AuCu3(100) (I4/mmm, no. 139), 7.4 Å thick layer / r²SCAN / surface energy 1.5 J/m^2
InAlS3 (C2/m, no. 12) / MACE-MPA-0+D3(BJ) (machine-learned potential) / average volume per atom 23 Å3/atom
Sr2PAt (R-3m), neutral Sr vacancy, 28-atom cell / r²SCAN / net spin magnetisation per cell 2 μ_B / maximum local spin moment 0.233 μ_B
Ni4CuAl5(110) (P4/mmm, no. 123), 8.2 Å thick layer / r²SCAN (remark: doubtful) / D(E) averaged from about 0.2 eV below to about 0.2 eV above EF 0.427 states/eV per atom